Calculated properties

At the HSE06 with spin–orbit coupling level, positive charge carriers (holes) in Ag1 Al1 F6 Zn1 (P-31c) (remark: The holes are so heavy that they may hop rather than move in bands, which the calculation assumes) shows a Seebeck coefficient α for a doping density of 1e+18/cm³ at 300 K of 806 μV K⁻¹, a Seebeck coefficient α for a doping density of 1e+19/cm³ at 300 K of 607 μV K⁻¹, a Seebeck coefficient α for a doping density of 1e+20/cm³ at 300 K of 408 μV K⁻¹ and a Seebeck coefficient α for a doping density of 1e+21/cm³ at 300 K of 209 μV K⁻¹.
According to HSE06 with spin–orbit coupling, electrons in K2SrCdSb2 (Pmc21) has a Seebeck coefficient α for a doping density of 1e+18/cm³ at 300 K of -242 μV K⁻¹, a Seebeck coefficient α for a doping density of 1e+19/cm³ at 300 K of -91 μV K⁻¹ and a Seebeck coefficient α for a doping density of 1e+20/cm³ at 300 K of -31 μV K⁻¹.